Computed values

Crystal & Case & Theory & Remark & Result \\
\hline
Gd,Ga-codoped polar orthorhombic (Pca2_1) ZrO$_{2}$ with Gd on 3.12% and Ga on 3.12% of the cation sites and compensating vacancies on 1.56% of the O sites & stress-free, one quasi-random Zr30GdGaO63 cell, uniform polarization reversal with oxygen crossing the cation planes, through Pbcm & DFT-LDA & not checked against measurements & transition-state energy for polarization switching, relative to the initial polar state 117.0 meV per formula unit; reaction energy of polarization switching, E$_{final}$ − E$_{initial}$, without dopant rearrangement 3.9 meV per formula unit; ½ΔP on switching, c-axis component 68.1 μC/cm² \\
polar o-HfO$_{2}$ with 6.25% of the cations replaced by Al and 1.56% of the O sites left vacant as compensation & (001) film at -1% biaxial strain, one quasi-random Hf30Al2O63 cell, uniform polarization reversal through the tetragonal structure & HSE06 on r²SCAN+rVV10 geometries & not checked against measurements; the tetragonal structure is distorted & transition-state energy for polarization switching, relative to the initial polar state 63.6 meV per formula unit \\
wurtzite Al0.67Sc0.33N with B on 8.33% of the cation sites & (0001) film at -1% biaxial strain, one quasi-random Al28Sc16B4N48 cell, lowest unconstrained path found for polarization reversal in 48 formula units & r²SCAN+rVV10 & not checked against measurements & transition-state energy for polarization switching, relative to the initial polar state 52.0 meV per formula unit \\
wurtzite Al$_{0.75}$Sc$_{0.25}$N doped with 8.33% Ga on the cation sites & (0001) film at +2% biaxial strain, one quasi-random Al32Sc12Ga4N48 cell, lowest unconstrained path found for polarization reversal in 48 formula units & HSE06 on r²SCAN+rVV10 geometries & not checked against measurements & transition-state energy for polarization switching, relative to the initial polar state 59.1 meV per formula unit \\
wurtzite Al$_{0.67}$Sc$_{0.33}$N doped with 16.7% Ga on the cation sites & stress-free, one quasi-random Al24Sc16Ga8N48 cell, uniform polarization reversal through the layered hexagonal structure & r2SCAN meta-GGA & not checked against measurements & transition-state energy for polarization switching, relative to the initial polar state 131.6 meV per formula unit; reaction energy of polarization switching, E$_{final}$ − E$_{initial}$, without dopant rearrangement 1.9 meV per formula unit \\
w-ZnO & (0001) film at +2% biaxial strain, lowest unconstrained path found for polarization reversal in 48 formula units & HSE06 on r²SCAN+rVV10 geometries & not checked against measurements & transition-state energy for polarization switching, relative to the initial polar state 53.5 meV per formula unit \\
polar o-HfO$_{2}$ with 6.25% of the cations replaced by Ca and 3.12% of the O sites left vacant as compensation & stress-free, one quasi-random Hf30Ca2O62 cell, uniform polarization reversal with the polar and spacer layers swapping roles & HSE06 on r²SCAN+rVV10 geometries & not checked against measurements & transition-state energy for polarization switching, relative to the initial polar state 62.5 meV per formula unit \\
Si-doped polar orthorhombic HfO$_{2}$ (Pca2₁) with Si on 6.25% of cation sites & (001) film at -3% biaxial strain, one quasi-random Hf30Si2O64 cell, uniform polarization reversal with the polar and spacer layers swapping roles & r2SCAN meta-GGA & not checked against measurements & transition-state energy for polarization switching, relative to the initial polar state 89.3 meV per formula unit; reaction energy of polarization switching, E$_{final}$ − E$_{initial}$, without dopant rearrangement 0.0 meV per formula unit; ½ΔP on switching, c-axis component 54.9 μC/cm² \\
wurtzite Ga$_{0.75}$Sc$_{0.25}$N with oxygen substituted on 12.5% of anion sites and a compensating cation-vacancy concentration of 4.17% of cation sites & stress-free, one quasi-random Ga34Sc12N42O6 cell, lowest unconstrained path found for polarization reversal in 48 formula units & DFT-LDA & not checked against measurements & transition-state energy for polarization switching, relative to the initial polar state 82.4 meV per formula unit \\
polar o-ZrO$_{2}$ with 3.12% of the cations replaced by Ba and 1.56% of the O sites left vacant as compensation & (001) film at +2% biaxial strain, one quasi-random Zr31BaO63 cell, uniform polarization reversal with the polar and spacer layers swapping roles & HSE06 on r²SCAN+rVV10 geometries & not checked against measurements; may be too low, as this method's own top may lie elsewhere & transition-state energy for polarization switching, relative to the initial polar state 12.9 meV per formula unit \\
Ca-Ti co-doped wurtzite AlN with 12.5% Ca and 12.5% Ti on the cation sites & stress-free, one quasi-random Al36Ca6Ti6N48 cell, uniform polarization reversal through the layered hexagonal structure & r2SCAN meta-GGA & not checked against measurements & transition-state energy for polarization switching, relative to the initial polar state 177.4 meV per formula unit; reaction energy of polarization switching, E$_{final}$ − E$_{initial}$, without dopant rearrangement -4.2 meV per formula unit; ½ΔP on switching, c-axis component 122.4 μC/cm² \\
polar orthorhombic (Pca21) ZrO2 with La on 6.25% of the cation sites and Ta on 6.25% of the cation sites & stress-free, one quasi-random Zr28La2Ta2O64 cell, uniform polarization reversal through the tetragonal structure & DFT-LDA & not checked against measurements; probably an upper bound & transition-state energy for polarization switching, relative to the initial polar state 25.1 meV per formula unit \\
polar orthorhombic (Pca21) Hf$_{0.5}$Zr$_{0.5}$O$_{2}$ with Ga on 6.25% of the cation sites and Ta on 6.25% of the cation sites & stress-free, one quasi-random Hf14Zr14Ga2Ta2O64 cell, uniform polarization reversal with the polar and spacer layers swapping roles & r²SCAN+rVV10 & not checked against measurements; another path to the same state is lower & transition-state energy for polarization switching, relative to the initial polar state 64.4 meV per formula unit \\
wurtzite AlN doped with 50% Sc on the cation sites & (0001) film at +2% biaxial strain, one quasi-random Al24Sc24N48 cell, uniform polarization reversal through the layered hexagonal structure & r²SCAN+rVV10 & not checked against measurements & transition-state energy for polarization switching, relative to the initial polar state 14.2 meV per formula unit; reaction energy of polarization switching, E$_{final}$ − E$_{initial}$, without dopant rearrangement 0.5 meV per formula unit \\
polar o-HfO$_{2}$ with 3.12% of the cations replaced by Mg and 1.56% of the O sites left vacant as compensation & (111) film at -3% biaxial strain, one quasi-random Hf31MgO63 cell, lowest unconstrained path found for polarization reversal in 32 formula units & r2SCAN meta-GGA & not checked against measurements; the path passes a structure below both polar states & transition-state energy for polarization switching, relative to the initial polar state 24.9 meV per formula unit \\
polar o-ZrO$_{2}$ with 3.12% of the cations replaced by Mg and 1.56% of the O sites left vacant as compensation & (001) film at +2% biaxial strain, one quasi-random Zr31MgO63 cell, lowest unconstrained path found for polarization reversal in 32 formula units & r2SCAN meta-GGA & not checked against measurements; the path passes a structure below both polar states; its saddle is one of uniform reversal & transition-state energy for polarization switching, relative to the initial polar state 13.1 meV per formula unit \\